First-principles data

Task: estimate the rev-vdW-DF2 result for adsorbed SiCl4 on bare Nb(110) (not dissociated, surface concentration 0.81E14 cm-2) (remark: at best metastable, as a reacted form is lower in r2SCAN+rVV10).
Answer: minimum Cl-Nb distance between adsorbate Cl and surface Nb 2.88 Å